Computed values

| Compound | Case | Theory | Remark | (+1/-1) charge transition level above the VBM of β-Ga2O3 [eV] |
|---|---|---|---|---|
| H interstitial in the interfacial region of amorphous SiO2 on the (-201) surface of β-Ga2O3 | 0.1 Å into the β-Ga2O3 from interface 2, bonded to 1 O at charge +1, bonded to 1 Ga at charge -1 | HISS | one site in one model; its depth differs with its charge; the same calculation in HSE06 missed its lab check | 4.82 |